MoP (space group P-6m2), Cd on Mo's site, rich limits set by the pure elements or spontaneous vacancies, ignoring other compounds; RPBE on r²SCAN geometries (remark: not checked against measurements); heat of solution of bulk cadmium at the Mo-rich limit: 3.69 eV; heat of solution of bulk cadmium at the P-rich limit: 2.43 eV
pristine Cu2O(111), C atom (in CH3; bonded to 3 H, and to O of the surface) of reacted GaMe3 (split into C2H6Ga (on O) and CH3O (with O from the slab, with no bond to the surface)), adsorption density 0.81 nm⁻²; r²SCAN ΔSCF on r²SCAN+rVV10 geometries (remark: not checked against measurements; another termination may be more stable; the surface is metastable, as it has a lower form; includes a rearrangement of the slab; other products may be lower; less sure, as electrons probably drifted into a level that the hole pulls down); C 1s XPS chemical shift vs. gas-phase Ga(CH3)3 (C bonded to 3 H and Ga): 1.53 eV; final-state part of the C 1s binding-energy shift vs. C bonded to 3 H and Ga in gas-phase TMGa: -1.04 eV